Calculated properties

Na2ZnSiTe4 (space group No. 121) by phonons at Γ and the response to a field (r2SCAN+rVV10) → static dielectric constant used in AMSET 15.0, effective polar optical phonon energy ħω_po 17 meV